Compound	Case	Functional	Remark	Result
hydroxylated (101) surface of α-cristobalite SiO2, 4.9 OH nm⁻², all single silanols	reaction O-InCl2* + Sb(SiMe3)3 → O-InCl(Sb(SiMe3)2)* + SiMe3Cl (ligand swap with a co-reactant; following O-H* + InCl3 → O-InCl2* + HCl; the grafted In is bonded to one O and one OH of the surface), lateral cell area of 1.63 nm²	HSE06-D3(BJ)//r²SCAN+rVV10	not checked against measurements	E_a from the adsorbed state 1.17 eV; E_TS − E(separated reactants) -0.63 eV; E_b,rev referenced to the adsorbed products 1.47 eV
Si(100)-2×1 with the dangling bond of every dimer atom saturated by one F	etch step (*Si)2(*SiF)Si• + SF4(g) → (*Si)2(*SiF)SiF + SF3(g) (the dangling bond taking F from SF4), 1.18 nm² slab model	RPBE//r²SCAN+rVV10	r2SCAN+rVV10 missed its lab check on barriers; semilocal DFT tends to lower or remove radicals' barriers	E_a (from the adsorbed state) 0.06 eV; energy of the transition state with respect to the infinitely separated reactants 0.37 eV; reverse activation barrier with respect to the adsorbed final state 1.83 eV
β-phase Si3N4 (10-10) surface functionalized with NH2 at 4.5 groups/nm² and NH at 4.5 groups/nm²	etch step (*N)SiF3 + HF(g) + H2O(g) → *NH + H2O(g) + SiF4(g) (HF breaking the last Si-N back bond, with H2O as the proton's relay; once the site has reacted with 2 HF; the site also has a dative bond to *NH2), 1.32 nm² slab model	rev-vdW-DF2//r²SCAN+rVV10	r2SCAN+rVV10 missed its lab check on barriers	E_a (from the adsorbed state) 1.05 eV; energy of the transition state with respect to the infinitely separated reactants -0.43 eV; reverse activation barrier with respect to the adsorbed final state 1.37 eV; overall E_a (max. rise from any state to a later one, incl. desorption) 1.43 eV